Calculated properties

| crystal | system | method | remark | charge state stable throughout the band gap of amorphous InGa3Zn2O8 [e] |
|---|---|---|---|---|
| Ga_i point defect near the interface of a-Al2O3 on a-InGa3Zn2O8 | 6.8 Å into the amorphous InGa3Zn2O8 from interface 1, bonded to 4 O at charge +3, bonded to 1 In + 3 O at charge +1 | HSE06 hybrid DFT | one site in one model; shallow levels aren't counted | 3 |